- Pd3Pt2 (space group I4/mmm, #139), Au_{Pd} center (next to 8 Pd and 4 Pt), site fraction 1/15: SOGGA N(E) within ~0.4 eV of EF 1.619 states/eV per atom
- SnNi2La2 (space group P4/mbm, #127), neutral V_{La} center, supercell size: 30 atoms: MS-B86bl N(E) within ~0.4 eV of EF 0.723 states/eV per atom